DFT results

Ni₃TiSi₄ (Pmc2₁), neutral point defect V_Si (site 4 of 4), 32-atom supercell
functional: r2SCAN meta-GGA
density of states within about 0.4 eV of the Fermi level: 0.411 states/eV per atom

ordered HfS₀.₅Se₁.₅ (P2/m), point defect Br_S, 1 out of 4
functional: r2SCAN+D3(BJ)
substitution energy: 0.45 eV

In2Se (P-3m1)
functional: LDA (VWN)
density of states within about 0.2 eV of the Fermi level: 0.298 states/eV per atom
mean Fermi velocity: 8.272 10⁵ m/s

TiAl3-type Pd₃V
functional: HSE06 hybrid DFT
density of states within about 0.4 eV of the Fermi level: 0.376 states/eV per atom
spin polarisation near the Fermi level: 10.98 %
largest spin moment on one atom: 1.225 μB

W₂MgO₆ (Pmn2₁), point defect Li_Mg, 1 out of 4
functional: r2SCAN meta-GGA
lattice constant a: 7.461 Å
lattice constant b: 5.362 Å
lattice constant c: 5.154 Å
mean distance from the doped site to its 6 nearest neighbours: 2.340 Å
change in volume per atom: -0.233 %

Ni₅Sc₄Sr(110) surface (P4/mmm), film 9.0 angstroms in thickness
functional: HSE06 hybrid DFT
remark: doubtful: it includes the strain energy of another functional's geometry
surface energy: 1.06 J/m2

ordered Sc₀.₅In₀.₅N (Pmc2₁)
functional: PET-OMAD-S (machine-learned potential)
bulk modulus: 136 GPa

Nb6RhAu (Pm-3), Zr substituting for Nb, 1 in 24
functional: DFT (PBEsol)
density of states within about 0.4 eV of the Fermi level: 0.989 states/eV per atom